DFT results

[HSE03] Ga₃Al₂As₅ in I4̄m2, (100) face, 4.0 Å slab: electron affinity = 3.48 eV